crystal & symmetry & theory & result \\
\hline
EuGe(PO₄)₂ & C2/m & r²SCAN & nearest neighbours (P–O) 1.51 Å; nearest neighbours (Ge–O) 1.83 Å; nearest neighbours (Eu–O) 2.60 Å \\
Sm₂SiO₄Te & Pbcm & r²SCAN & nearest neighbours (Si–O) 1.63 Å; nearest neighbours (Sm–O) 2.44 Å; nearest neighbours (Sm–Te) 3.14 Å \\
WMo3Te6Se2 & P3m1 & r²SCAN+rVV10 & nearest neighbours (Mo–Se) 2.57 Å; nearest neighbours (Mo–Te) 2.71 Å; nearest neighbours (W–Te) 2.71 Å \\
C₆H₆ClCuNO₃ & P1̄ & r²SCAN+rVV10 & nearest neighbours (H–O) 0.98 Å; nearest neighbours (H–C) 1.08 Å; nearest neighbours (C–O) 1.24 Å; nearest neighbours (N–C) 1.34 Å; nearest neighbours (C–C) 1.38 Å; nearest neighbours (Cu–O) 1.92 Å \\
NiPdSb & P4/nmm & r²SCAN & nearest neighbours (Ni–Sb) 2.57 Å; nearest neighbours (Pd–Sb) 2.69 Å \\
potassium sodium thallium bromide KNaTl₂Br₈ & I4̄ & r²SCAN+rVV10 & nearest neighbours (Tl–Br) 2.61 Å; nearest neighbours (Na–Br) 3.09 Å; nearest neighbours (K–Br) 3.22 Å \\
FePt₂ intermetallic & C2/m & r²SCAN & nearest neighbours (Fe–Pt) 2.60 Å \\
Sc6SbAs3P2 & C2/m & r²SCAN & nearest neighbours (Sc–As) 2.66 Å; nearest neighbours (Sc–P) 2.66 Å; nearest neighbours (Sc–Sb) 2.83 Å \\
AgBiOSe & Pca2₁ & r²SCAN & nearest neighbours (Bi–O) 2.31 Å; nearest neighbours (Ag–Se) 2.63 Å \\
nickel gold germanide Ni₃AuGe₆ & R3̄m & r²SCAN & nearest neighbours (Ni–Ge) 2.41 Å; nearest neighbours (Ni–Au) 2.59 Å \\
BaMn4Sb12 & Im-3 & r²SCAN+rVV10 & nearest neighbours (Mn–Sb) 2.73 Å; nearest neighbours (Ba–Sb) 3.61 Å \\
CaLaRhPd intermetallic & Amm2 & r²SCAN & nearest neighbours (Rh–Pd) 2.79 Å; nearest neighbours (La–Rh) 2.95 Å; nearest neighbours (Ca–Pd) 2.96 Å \\
Pb4CrSb3O13 & R3m & r²SCAN+U & nearest neighbours (Sb–O) 1.95 Å; nearest neighbours (Cr–O) 2.00 Å; nearest neighbours (Pb–O) 2.27 Å \\
CoNi₂Zn intermetallic & P4/mmm & r²SCAN & nearest neighbours (Co–Ni) 2.45 Å; nearest neighbours (Zn–Zn) 2.54 Å \\
CaAuGa₄ intermetallic & Cmcm & r²SCAN & nearest neighbours (Au–Ga) 2.56 Å; nearest neighbours (Ga–Ga) 2.69 Å; nearest neighbours (Ca–Ga) 2.87 Å \\
Sc₄Rh₂Ir intermetallic & R3̄m & r²SCAN & nearest neighbours (Sc–Rh) 2.74 Å; nearest neighbours (Sc–Ir) 2.78 Å \\
CsNbO(SO4)2 & Pnma & r²SCAN & nearest neighbours (S–O) 1.43 Å; nearest neighbours (Nb–O) 1.70 Å; nearest neighbours (Cs–O) 2.95 Å \\
Ni2NbSn & P63/mmc & r²SCAN & nearest neighbours (Ni–Ni) 2.44 Å; nearest neighbours (Ni–Sn) 2.53 Å; nearest neighbours (Ni–Nb) 2.69 Å \\
LaY3P4 & Cmmm & r²SCAN & nearest neighbours (Y–P) 2.84 Å; nearest neighbours (La–P) 2.94 Å \\
C₆H₃₈B₂MgN₁₈ & R3̄ & r²SCAN+rVV10 & nearest neighbours (N–H) 1.02 Å; nearest neighbours (B–H) 1.22 Å; nearest neighbours (C–N) 1.31 Å; nearest neighbours (Mg–N) 2.21 Å \\
Y₄GaAsS₂ & P2/m & r²SCAN & nearest neighbours (Y–S) 2.83 Å; nearest neighbours (Y–Ga) 2.84 Å; nearest neighbours (Y–As) 2.85 Å \\
mercury protactinium chloride Hg₃PaCl₆ & C2/m & r²SCAN+rVV10 & nearest neighbours (Pa–Cl) 2.53 Å; nearest neighbours (Hg–Hg) 2.68 Å \\
Ag₄InGa₂ intermetallic & Cmmm & r²SCAN & nearest neighbours (Ag–Ga) 2.67 Å; nearest neighbours (Ag–In) 2.92 Å \\
Mn₂VGa intermetallic & P4/mmm & r²SCAN & nearest neighbours (Mn–Ga) 2.62 Å; nearest neighbours (Mn–V) 2.62 Å \\